DFT results

Task: estimate the ωB97X-D3(BJ) result for the metathesis reaction Mo(CH$_2$CHCH$_2$)$_4$ + AlH$_3$ → MoH(CH$_2$CHCH$_2$)$_3$ + AlH$_2$(CH$_2$CHCH$_2$) in the gas phase.
Answer: change in entropy from reactants to products at 298 K and 1 bar 79.7 J/(mol K) and ΔZPE of reaction -6.8 kJ/mol

Task: estimate the ωB97X-D3(BJ) result for the metathesis reaction NiCl$_2$ + Ga(CH$_3$)$_3$ → Ni(CH$_3$)Cl + Ga(CH$_3$)$_2$Cl in the gas phase.
Answer: change in entropy from reactants to products at 298 K and 1 bar 25.2 J/(mol K) and ΔZPE of reaction -0.7 kJ/mol

Task: estimate the ωB97X-D3(BJ) result for the gas-phase silylation Ir(Me-amd)(CO)2 + SiH4 → Ir(SiH3)(CO)2 + HMe-amd (HMe-amd: N,N'-dimethylacetamidine, Me-amd: N,N'-dimethylacetamidinate).
Answer: change in entropy from reactants to products at 298 K and 1 bar 50.9 J/(mol K)

Q: What does ωB97X-D3(BJ) give for the gas-phase insertion Ti(CH3)2Cp2 + SiH2 → Ti(SiH2CH3)(CH3)Cp2?
A: The change in entropy from reactants to products at 298 K and 1 bar is -163.0 J/(mol K) and the ΔZPE of reaction is 18.6 kJ/mol.

Q: What does ωB97X-D3(BJ) give for the gas-phase abstraction Rh(MeCp)(chd) + Cl → Rh(cyclo[CH2CHCHCHCHCH])(MeCp) + HCl (chd: 1,3-cyclohexadiene)?
A: The change in entropy from reactants to products at 298 K and 1 bar is 36.3 J/(mol K) and the ΔZPE of reaction is -17.7 kJ/mol.

Q: What does PBE0-D3(BJ) give for the gas-phase reaction Sn(C5Me5)2 → Sn(C5Me5) + C5Me5 (remark: not checked against measurements)?
A: The ΔS(298 K, 1 bar) for the reaction is 190 J/(mol K).

Task: estimate the ωB97X-D3(BJ) result for the abstraction reaction HfCl$_4$ + GeH$_3$ → HfCl$_3$ + GeH$_3$Cl in the gas phase.
Answer: change in entropy from reactants to products at 298 K and 1 bar 13.3 J/(mol K) and ΔZPE of reaction 7.6 kJ/mol

Task: estimate the ωB97X-D3(BJ) result for the gas-phase formation of Rh(CH$_3$O)$_3$F$_3$ and HF from Rh(CH$_3$O)$_2$F$_4$ and CH$_3$OH by protonolysis.
Answer: change in entropy from reactants to products at 298 K and 1 bar -41.8 J/(mol K) and ΔZPE of reaction -7.2 kJ/mol

Q: What does ωB97X-D3(BJ) give for gas-phase Ir(Me-amd)(CO)$_2$ + O -> Ir(CH$_3$NC(CH$_3$)NCH$_2$)(CO)$_2$ + OH (Me-amd: N,N'-dimethylacetamidinate)?
A: The change in entropy from reactants to products at 298 K and 1 bar is 8.3 J/(mol K) and the ΔZPE of reaction is -9.8 kJ/mol.

Q: What does ωB97X-D3(BJ) give for the gas-phase protolysis WOCl3F + HCl → WOCl4 + HF?
A: The change in entropy from reactants to products at 298 K and 1 bar is -13.9 J/(mol K) and the ΔZPE of reaction is 4.0 kJ/mol.

Task: estimate the PBE0-D3(BJ) result for the gas-phase reaction LaCp2(NiPr2) → LaCp2 + NiPr2 (remark: not checked against measurements).
Answer: ΔS(298 K, 1 bar) for the reaction 215 J/(mol K)

Q: What does ωB97X-D3(BJ) give for the metathesis reaction MoOCl$_3$ + Al(C$_2$H$_5$)$_3$ → MoO(C$_2$H$_5$)Cl$_2$ + Al(C$_2$H$_5$)$_2$Cl in the gas phase?
A: The change in entropy from reactants to products at 298 K and 1 bar is -2.7 J/(mol K) and the ΔZPE of reaction is 3.5 kJ/mol.